Computed values

At the HSE06 hybrid DFT level, Ti₄AuSnC₂ [No. 187] shows a calculated band gap of 0.00 eV.

According to DFT (PBEsol), Mg₈Ni₃Rh [No. 12] has a volume of 16.6 Å³ per atom.